Compound & Space group & Method & Result \\
\hline
Ba3La3MgTe8 & R-3m, rhombohedral & r²SCAN+rVV10 & shortest Mg–Te bond length 3.10 Å; shortest La–Te bond length 3.23 Å; shortest Ba–Te bond length 3.43 Å \\
BaAg2GeTe3S & P1, triclinic & r²SCAN+rVV10 & shortest Ge–S bond length 2.22 Å; shortest Ag–S bond length 2.55 Å; shortest Ge–Te bond length 2.59 Å; shortest Ba–S bond length 3.20 Å \\
C6H6F4N4O8 & P21/c, monoclinic & r²SCAN+rVV10 & shortest H–N bond length 1.02 Å; shortest C–H bond length 1.09 Å; shortest C–O bond length 1.20 Å; shortest O–N bond length 1.21 Å; shortest C–F bond length 1.36 Å \\
Pr3Pt4 & R-3 & r2SCAN & distance between nearest platinum atoms 2.91 Å; shortest Pr–Pt bond length 2.93 Å \\